TASK gives WBeN2 (#186) a calculated difference between the minimum direct gap and the fundamental gap with the TASK functional of 0.11 eV.

TASK gives double perovskite MoMgBa2O6 a calculated difference between the minimum direct gap and the fundamental gap with the TASK functional of 0.05 eV.

TASK predicts that Ba4Au2WO6 (P-3m1) has a calculated difference between the minimum direct gap and the fundamental gap with the TASK functional of 0.03 eV.

TASK gives beta-magnesium orthosilicate a calculated difference between the minimum direct gap and the fundamental gap with the TASK functional of 0.01 eV.

TASK predicts that LaTaON2 (Pna21) has a calculated difference between the minimum direct gap and the fundamental gap with the TASK functional of 0.02 eV.

TASK gives Al2Ir3Ru2ZrHf2LiSi (#44) a calculated difference between the minimum direct gap and the fundamental gap with the TASK functional of 0.07 eV.

TASK predicts that cesium tetrachlorogallate (CsGaCl4) (#62) has a calculated difference between the minimum direct gap and the fundamental gap with the TASK functional of 0.00 eV.

TASK predicts that InSc4N5 (#87) has a calculated difference between the minimum direct gap and the fundamental gap with the TASK functional of 0.53 eV.

TASK gives Al4Ga2Mg2O11 (#12) a calculated difference between the minimum direct gap and the fundamental gap with the TASK functional of 0.07 eV.

TASK predicts that AlGaSmLaO6 (#7) (remark: 4f levels left out) has a calculated difference between the minimum direct gap and the fundamental gap with the TASK functional of 0.08 eV.

TASK predicts that 4H-ZnS (P63mc) has a calculated difference between the minimum direct gap and the fundamental gap with the TASK functional of 0.00 eV.

TASK gives GaCuCl4 (#112) a calculated difference between the minimum direct gap and the fundamental gap with the TASK functional of 0.07 eV.

TASK predicts that zinc hexafluorostannate (ZnSnF6) (#148) has a calculated difference between the minimum direct gap and the fundamental gap with the TASK functional of 0.00 eV.

TASK predicts that Al2CuAgSe4 (#121) has a calculated difference between the minimum direct gap and the fundamental gap with the TASK functional of 0.00 eV.

TASK predicts that Al4InN5 (#82) has a calculated difference between the minimum direct gap and the fundamental gap with the TASK functional of 0.00 eV.

TASK gives Co8V5Ti3Li3Si8 (#25) a calculated difference between the minimum direct gap and the fundamental gap with the TASK functional of 0.29 eV.